Co transport along the (10-11)/[1-210] symmetric tilt grain boundary in hexagonal close-packed Ru; GGA-PBEsol (remark: the same calculation in r2SCAN missed its lab check); segregation energy from its most stable site in bulk Ru (negative if bound) -0.44 eV